According to PBEsol on rescaled r2SCAN geometries, an isolated 1.2 nm thick (10-10) slab of Al3Ir (#194) (10 atomic layers, both faces Al-terminated) (remark: not checked against measurements; partly reconstructed from the ideal cut) has an E − E_bulk per atom (0 K, μ of excess atoms set to that of metallic Al) of 0.248 eV/atom and a nominal-area surface energy γ (0 K, excess atoms at the chemical potential of bulk Al metal) of 1.56 J/m^2.
At the r²SCAN level, a free-standing 2.14 nm thick (001) film of Ru2Al3 (I4/mmm) (15 atomic layers, both faces Al-terminated and cut 1.26 Å above the next Ru layer) (remark: not checked against measurements) shows a formation energy per atom relative to the parent bulk crystal at 0 K of 0.108 eV/atom and a (E − E_bulk)/A at 0 K (A the nominal surface area) of 1.37 J/m^2.
According to RPBE on rescaled r2SCAN geometries, an isolated 2.8 nm thick (001) slab of Al3Zr (#139) (D023 structure, 19 atomic layers, both faces Al-terminated and cut 2.14 Å above the next Al/Zr layer) (remark: not checked against measurements) has an E − E_bulk per atom (0 K, μ of excess atoms set to that of metallic Al) of 0.095 eV/atom and a nominal-area surface energy γ (0 K, excess atoms at the chemical potential of bulk Al metal) of 1.21 J/m^2.
According to RPBE on rescaled r2SCAN geometries, an isolated 1.11 nm thick (10-11) slab of Ti (#194) (10 atomic layers, both faces Ti-terminated and cut 0.37 Å above the next layer) (remark: not checked against measurements) has a formation energy per atom relative to the parent bulk crystal at 0 K of 0.350 eV/atom and a (E − E_bulk)/A at 0 K (A the nominal surface area) of 1.77 J/m^2.
At the RPBE on rescaled r2SCAN geometries level, an isolated [100] wire in vacuum, 2.04 nm in diameter, of MoSi2 (#139) (78 atoms per repeat, as Mo26Si52) (remark: not checked against measurements) shows a formation energy per atom relative to the parent bulk crystal at 0 K of 0.386 eV/atom and a (E − E_bulk)/A at 0 K (A the nominal surface area) of 2.31 J/m^2.
At the GGA-PBEsol level, a free-standing 2.98 nm thick (10-10) film of Co (P63/mmc) (28 atomic layers, both faces Co-terminated and cut 0.71 Å above the next layer) (remark: not checked against measurements) shows a formation energy per atom relative to the parent bulk crystal at 0 K of 0.116 eV/atom and a (E − E_bulk)/A at 0 K (A the nominal surface area) of 2.69 J/m^2.
According to PBEsol on rescaled r2SCAN geometries, an isolated 0.72 nm thick (10-10) slab of Re (#194) (6 atomic layers, both faces Re-terminated and cut 0.80 Å above the next layer) (remark: not checked against measurements) has a formation energy per atom relative to the parent bulk crystal at 0 K of 0.843 eV/atom and a (E − E_bulk)/A at 0 K (A the nominal surface area) of 3.31 J/m^2.
According to r²SCAN, an isolated [100] wire in vacuum, 1.58 nm in diameter, of Al3Ti (#139) (D022 structure, 48 atoms per repeat, as Al36Ti12) (remark: not checked against measurements; magnetic here, unlike the bulk, perhaps spuriously) has a formation energy per atom relative to the parent bulk crystal at 0 K of 0.530 eV/atom and a (E − E_bulk)/A at 0 K (A the nominal surface area) of 2.15 J/m^2.
According to RPBE on rescaled r2SCAN geometries, an isolated [110] wire in vacuum, 0.43 nm in diameter, of HfN (#225) (4 atoms per repeat, as Hf2N2) (remark: not checked against measurements) has a formation energy per atom relative to the parent bulk crystal at 0 K of 1.419 eV/atom and a (E − E_bulk)/A at 0 K (A the nominal surface area) of 2.08 J/m^2.
According to PBEsol on rescaled r2SCAN geometries, an isolated [100] wire in vacuum, 2.1 nm in diameter, of PtAl (#198) (116 atoms per repeat, as Al58Pt58) (remark: not checked against measurements) has a formation energy per atom relative to the parent bulk crystal at 0 K of 0.327 eV/atom and a (E − E_bulk)/A at 0 K (A the nominal surface area) of 1.90 J/m^2.